DFT results

According to ωB97M-V/SMD//B3LYP-D4, the intermediate in the aqueous cleavage of the Si-Si bond of Si(OH)3-SiH2SiH3 (a cluster model of silicon) by HF2⁻ (3 further explicit waters, etchant at 1 mol/L, associative path; at this point: adduct) has a Si-Si Wiberg bond order (bond to the leaving group) of 0.86, an intrinsic atomic orbital charge on the central Si of 1.57 e, an intrinsic atomic orbital charge on the leaving Si of 0.09 e and a Si-F Wiberg bond order (new bond) of 0.45. According to ωB97M-V/SMD//B3LYP-D4, the second intermediate in the aqueous cleavage of the Si-Si bond of SiHF-Si on an edge of a ten-atom cage cut from silicon and capped with H, as on a (100) face (a cluster model of silicon) by NH2O⁻ (3 further explicit waters, etchant at 1 mol/L, associative path; at this point: adduct) has a Si-Si Wiberg bond order (bond to the leaving group) of 0.64, an intrinsic atomic orbital charge on the central Si of 1.12 e and an intrinsic atomic orbital charge on the leaving Si of -0.14 e. At the ωB97M-V/SMD//B3LYP-D4 level, the first transition state in the aqueous oxidation of the Si-Si bond of SiH3-SiH3 (a cluster model of silicon) by H2O2 with HCl (3 further explicit waters, etchant at 1 mol/L, its parts already together, multistep oxidation; at this point: Si-O forms) (remark: the vibrations don't confirm a saddle) shows a Si-Si Wiberg bond order (bond to the leaving group) of 0.99, an intrinsic atomic orbital charge on the central Si of 0.47 e, an intrinsic atomic orbital charge on the leaving Si of 0.36 e and a Si-O Wiberg bond order (forming bond) of 0.18. According to ωB97M-V/SMD//B3LYP-D4, the first intermediate in the aqueous oxidation of the Si-Si bond of SiH3-SiH3 (a cluster model of silicon) by HO2⁻ (no further explicit waters, etchant at 1 mol/L, multistep oxidation; at this point: with the bond whole) has a Si-Si Wiberg bond order (bond to the leaving group) of 0.91, an intrinsic atomic orbital charge on the central Si of 0.30 e and an intrinsic atomic orbital charge on the leaving Si of 0.57 e. According to ωB97M-V/SMD//B3LYP-D4, the second transition state in the aqueous cleavage of the Si-Si bond of SiF3-SiH2PH2 (a cluster model of phosphorus-doped silicon) by HF (3 further explicit waters, etchant at 1 mol/L, associative path; at this point: Si-Si breaks and H transfer) has a Si-Si Wiberg bond order (bond to the leaving group) of 0.22, an intrinsic atomic orbital charge on the central Si of 1.99 e and an intrinsic atomic orbital charge on the leaving Si of -0.05 e. According to ωB97M-V/SMD//B3LYP-D4, the first transition state in the aqueous cleavage of the Si-Si bond of SiF2-Si on an edge of a ten-atom cage cut from silicon and capped with H, as on a (100) face (a cluster model of silicon) by HF with H3O⁺ (3 further explicit waters, etchant at 1 mol/L, its parts already together, associative path; at this point: Si-F forms and H transfer) has a Si-Si Wiberg bond order (bond to the leaving group) of 0.93, an intrinsic atomic orbital charge on the central Si of 1.16 e, an intrinsic atomic orbital charge on the leaving Si of -0.02 e and a Si-F Wiberg bond order (forming bond) of 0.18.